Calculated properties

## Mn<sub>2</sub>PCl [R-3m], at 6 GPa
PBE results
a: 3.595 Å
unit-cell edge length c: 17.44 Å
D<sub>calc</sub>: 4.499 g/cm^3
average nearest-neighbor distance: 2.442 Å
smallest first-neighbour distance of phosphorus: 2.328 Å
distance from phosphorus to the furthest atom in its first coordination sphere: 2.329 Å